Calculated properties

PbCd2SeTe2 (Imm2)
functional: DFT (r2SCAN)
lattice constant a: 4.576 Å
lattice constant b: 4.753 Å
lattice constant c: 20.29 Å
density: 5.765 g/cm³
mean distance to the nearest neighbour: 2.812 Å